First-principles data

formula & symmetry & case & theory & remark & result \\
\hline
HfO3Zr & C2/m, #12 & - & r2SCAN meta-GGA & - & average distance between O and its 4 nearest neighbours 2.187 Å \\
Ag2GeHgS3Te (010) & Cm, #8 & d_slab = 4.0 Å & r2SCAN meta-GGA & - & ionization potential 5.87 eV \\
Co3Ag2Cu3 & Cm & neutral Co vacancy (next to 2 Ag, 4 Co and 6 Cu), 24-atom cell, from the pure elements & HSE06 hybrid DFT & doubtful: it includes the strain energy of another functional's geometry & formation enthalpy 0.05 eV \\
F6LiSrZn (11-20) & P312, #149 & d_slab = 10.3 Å & r2SCAN meta-GGA & - & specific surface energy 0.48 J m⁻² \\
AlGaS3 (010) & Pnma, #62 & d_slab = 3.6 Å & vdW-DF2 & - & ionization potential 6.84 eV \\
Ba2Cu3O6Tm & P4/mmm, #123 & - & r2SCAN+SOC & - & electronic density of states near the Fermi level (within about 0.4 eV) 0.545 states/eV per atom; largest local magnetic moment (spin contribution) 1.747 μB; maximum absolute m_orb over all atomic sites 1.241 μB \\
CmCl3 (0001) & P63/m, #176 & d_slab = 4.1 Å & DFT (PBEsol) & - & average distance from each atom to its closest neighbor 2.706 Å; film thickness (nucleus to nucleus) 3.046 Å; min. internuclear distance 2.706 Å \\
Mo3S3SeTe2 & Cm, #8 & point defect Te_S^{×} (site 1 of 2), 36-atom host supercell, chemical potentials taken from the elemental phases & rVV10 & - & formation enthalpy 1.29 eV \\
CsCl-type AuSc & - & point defect Cd_Sc, 1 of 16 replaced & r2SCAN-L & doubtful: it includes the strain energy of another functional's geometry & ΔE_sub 0.56 eV \\
scandium sesquitelluride (100) & Fddd, #70 & d_slab = 6.1 Å & DFT (PBEsol) & - & electron affinity 4.42 eV \\
Al2La2Pd & C2/m, #12 & - & DFT (PBEsol) & - & mean atomic volume 23.2 A^3/atom \\
Ag2Ga2GeO6 & C2/m, #12 & - & MACE-MPA-0 (machine-learned potential) & - & mean atomic volume 13.3 A^3/atom \\